Q: What does r²SCAN give for the (010) surface of Ga16Al15Si2As31 [Cm]?
A: The surface energy is 1.0 J/m².